Simulation summary

| formula | symmetry | theory | CBM effective mass [m_e] |
|---|---|---|---|
| Al$_3$P$_2$Bi | P-4m2, No. 115 | TASK | 0.41 |